Relaxed structures from a DFT study of these cases:
- Sb in place of one Mo atom in the top plane of the Mo(111) surface
- Sb in place of one Mo atom 0.7 Å below the Mo(111) surface
- Sb in place of one Mo atom 2.5 Å below the Mo(111) surface
- Sb in place of one Mo atom 5.2 Å below the Mo(111) surface

They can include metastable forms, forms that only their symmetry keeps from distorting, and reference structures, such as a clean host or a free molecule. Many lattices were held, and may come from another functional. Learned potentials proposed many of the starting structures, and made any amorphous part.

A slab (35 Mo and 1 Sb atoms), relaxed in rev-vdW-DF2 with the first 9 atoms held:
36
Lattice="7.7127 0 0 -3.8564 6.6794 0 0 0 23.5" pbc="T T F"
Mo 2.571 0 5.5
Mo -1.286 2.227 5.5
Mo 2.571 4.453 5.5
Mo 5.142 0 6.409
Mo 1.286 2.227 6.409
Mo -2.571 4.453 6.409
Mo 0 0 7.318
Mo 3.856 2.227 7.318
Mo 0 4.453 7.318
Mo 2.572 0.002 8.075
Mo 6.425 2.226 8.075
Mo 2.572 4.451 8.075
Mo 5.141 0.002 9.065
Mo 1.287 2.227 9.065
Mo 5.141 4.451 9.065
Mo 0 0 9.956
Mo 3.856 2.227 9.966
Mo 0 4.453 9.956
Mo 2.571 -0.001 10.906
Mo -1.285 2.227 10.906
Mo 2.57 4.454 10.906
Mo 1.266 2.227 11.804
Mo -2.561 4.47 11.804
Mo 1.295 6.662 11.804
Mo 0 0 12.721
Mo 3.857 2.226 12.705
Mo 0 4.453 12.722
Mo 2.596 0.043 13.643
Mo 6.378 2.226 13.643
Mo 2.596 4.409 13.643
Mo 1.237 2.226 14.425
Mo -2.546 4.496 14.425
Mo 1.31 6.637 14.425
Mo 0 0 15.172
Mo 0.001 4.453 15.172
Sb 3.857 2.226 15.602

A slab (35 Mo and 1 Sb atoms), relaxed in rev-vdW-DF2 with the first 9 atoms held:
36
Lattice="7.7127 0 0 -3.8564 6.6794 0 0 0 23.5" pbc="T T F"
Mo 2.571 0 5.5
Mo -1.286 2.227 5.5
Mo 2.571 4.453 5.5
Mo 5.142 0 6.409
Mo 1.286 2.227 6.409
Mo -2.571 4.453 6.409
Mo 0 0 7.318
Mo 3.856 2.227 7.318
Mo 0 4.453 7.318
Mo 2.573 0 8.074
Mo 6.426 2.225 8.074
Mo 2.57 4.455 8.074
Mo 1.286 2.227 9.047
Mo -2.571 4.453 9.047
Mo 5.142 0 9.078
Mo 0.01 0 9.95
Mo 3.852 2.235 9.95
Mo -0.005 4.445 9.95
Mo 2.573 0 10.897
Mo 6.426 2.224 10.897
Mo 2.57 4.455 10.897
Mo 5.142 0 11.773
Mo 1.286 2.227 11.79
Mo -2.571 4.453 11.79
Mo 0.004 0 12.662
Mo 3.855 2.229 12.662
Mo -0.002 4.45 12.662
Mo 2.655 0 13.706
Mo 6.385 2.153 13.707
Mo 2.528 4.527 13.707
Mo 1.285 2.227 14.397
Mo -2.571 4.454 14.397
Mo 0.158 0 15.123
Mo 3.777 2.365 15.123
Mo -0.079 4.315 15.123
Sb 5.141 0 15.351

A slab (35 Mo and 1 Sb atoms), relaxed in rev-vdW-DF2 with the first 9 atoms held:
36
Lattice="7.7127 0 0 -3.8564 6.6794 0 0 0 23.5" pbc="T T F"
Mo 2.571 0 5.5
Mo -1.286 2.227 5.5
Mo 2.571 4.453 5.5
Mo 5.142 0 6.409
Mo 1.286 2.227 6.409
Mo -2.571 4.453 6.409
Mo 0 0 7.318
Mo 3.856 2.227 7.318
Mo 0 4.453 7.318
Mo 2.569 0.004 8.073
Mo 6.425 2.223 8.073
Mo 2.575 4.453 8.073
Mo 5.148 0.011 9.061
Mo 1.292 2.216 9.061
Mo 5.129 4.453 9.061
Mo 0 4.453 9.909
Mo 0 0 9.963
Mo 3.856 2.227 9.963
Mo 2.57 0.002 10.907
Mo 6.426 2.225 10.907
Mo 2.574 4.453 10.907
Mo 5.175 0.057 11.799
Mo 1.318 2.171 11.799
Mo 5.077 4.453 11.799
Mo 0 0 12.737
Mo 3.857 2.227 12.737
Sb 0.001 4.454 12.692
Mo 2.539 0.056 13.793
Mo 6.396 2.171 13.792
Mo 2.636 4.453 13.793
Mo 1.267 2.259 14.478
Mo -2.534 4.453 14.478
Mo 1.267 6.648 14.478
Mo 0 0 15.193
Mo 3.857 2.227 15.193
Mo 0 4.454 15.347

A slab (35 Mo and 1 Sb atoms), relaxed in rev-vdW-DF2 with the first 9 atoms held:
36
Lattice="7.7127 0 0 -3.8564 6.6794 0 0 0 23.5" pbc="T T F"
Mo 2.571 0 5.5
Mo -1.286 2.227 5.5
Mo 2.571 4.453 5.5
Mo 5.142 0 6.409
Mo 1.286 2.227 6.409
Mo -2.571 4.453 6.409
Mo 0 0 7.318
Mo 3.856 2.227 7.318
Mo 0 4.453 7.318
Mo -1.272 2.226 8.076
Mo 2.564 4.465 8.076
Mo -1.292 6.667 8.076
Mo 1.251 2.226 9.029
Mo -2.554 4.483 9.029
Mo 1.302 6.65 9.029
Mo 0 0 9.994
Mo 0 4.453 9.994
Sb 3.856 2.227 10.056
Mo -1.212 2.226 10.936
Mo 2.534 4.517 10.936
Mo -1.322 6.616 10.936
Mo 5.141 0.002 11.869
Mo 1.288 2.226 11.869
Mo 5.14 4.451 11.869
Mo 0 0 12.768
Mo 3.856 2.226 12.838
Mo 0 4.453 12.768
Mo 2.572 0.001 13.747
Mo 6.426 2.226 13.747
Mo 2.572 4.452 13.747
Mo 1.28 2.226 14.496
Mo -2.568 4.458 14.496
Mo 1.288 6.675 14.496
Mo 0 0 15.223
Mo 0 4.453 15.223
Mo 3.857 2.226 15.265
